Computed values

MoAlCu4 [C2]
functional: HSE06
remark: doubtful
ΔE_mix vs. R32 MoAl5 and R32 MoCu5: -26.39 meV/atom